At the r2SCAN+rVV10 level, a free-standing (110) film of 8 cation layers cut from polar orthorhombic (Pca21) ZrO2 (polar axis c, with 4 H2O taken up on each face per 37 Å² cell) (remark: not checked against measurements) shows a change from the bulk in the spacing between cation layers 1 and 2 (counted from the surface, mean of both faces) of 1.3 %, a change from the bulk in the spacing between cation layers 2 and 3 (counted from the surface, mean of both faces) of -1.0 %, a change from the bulk in the spacing between cation layers 3 and 4 (counted from the surface, mean of both faces) of 1.5 % and a change from the bulk in the spacing between cation layers 4 and 5 (counted from the surface, mean of both faces) of -0.6 %.
At the r2SCAN+rVV10 level, an isolated slab with 8 metal-atom layers built from bulk ferroelectric Pca21 Hf0.5Zr0.5O2 in the (011) orientation (polar axis c, Hf and Zr in alternate planes, at +1.5% biaxial strain, bare, faces named by its polarization as cut) (remark: this method missed its lab check; the film left that phase as it relaxed, and what it became depends on the search) shows a change from the bulk in the spacing between cation layers 1 and 2 (counted from the polarization's positive face) of -38.5 %, a change from the bulk in the spacing between cation layers 2 and 3 (counted from the polarization's positive face) of 41.8 %, a change from the bulk in the spacing between cation layers 3 and 4 (counted from the polarization's positive face) of -30.5 %, a change from the bulk in the spacing between cation layers 4 and 5 (counted from the polarization's positive face) of 36.9 %, a change from the bulk in the spacing between cation layers 5 and 6 (counted from the polarization's positive face) of -30.6 % and a change from the bulk in the spacing between cation layers 6 and 7 (counted from the polarization's positive face) of 41.9 %.
At the r2SCAN+rVV10 level, an isolated slab with 2 metal-atom layers built from bulk ferroelectric Pca21 HfO2 in the (001) orientation (polar axis c, with 1 × (F⁻ added on the positive face and O replaced by F on the negative face) per 26 Å² cell, faces named by its polarization as cut) (remark: not checked against measurements; the film left that phase as it relaxed, and what it became depends on the search) shows a change from the bulk in the spacing between cation layers 1 and 2 (counted from the polarization's positive face) of -11.2 %.